PtCoSi4 [R-3m] / DFT-PBEsol / volumetric mass density: 7.187 g cm⁻³ / average nearest-neighbor distance: 2.319 angstrom / a-axis length: 3.870 angstrom / lattice parameter c: 19.58 angstrom / Pt-site bond length averaged over the 8 nearest neighbours: 2.476 angstrom
NiAgCu2 [P21/m] / EAM (force field) / average volume per atom: 13.4 Å^3/atom